Computed values

DFT (r2SCAN) predicts that Sr4Pt4GeP3 (R3) has a line resistivity at 8 nm linewidth and 300 K (square cross-section, r2SCAN) of 247.0 micro-ohm cm.